Task: estimate the HSE06 hybrid DFT result for interstitial Al in 2H-WSe2 (P63/mmc) (remark: a lower state may be missing; this method missed its lab check on levels).
Answer: ZPL of the conduction-band-to-defect transition (initial charge state +2) 1.19 eV, reorganisation energy λ for electron capture by a centre of charge +2 0.04 eV, peak photon energy emitted if electron capture by the +2 charge state is radiative 1.15 eV and emission FWHM at 300 K for electron capture in charge state +2 0.11 eV

Task: estimate the HSE06 hybrid DFT result for a silver-for-cadmium substitution in zinc-blende CdS (No. 216) (remark: a lower state may be missing).
Answer: ZPL of the conduction-band-to-defect transition (initial charge state 0) 1.55 eV, reorganisation energy λ for electron capture by a centre of charge 0 0.25 eV, mean phonon energy Eph for capture of an electron by the 0 charge state 28 meV, lower limit of the Huang-Rhys parameter for electron capture at q = 0 8.9, classical barrier for nonradiative electron capture in the 0 charge state 1.72 eV and peak photon energy emitted if electron capture by the 0 charge state is radiative 1.30 eV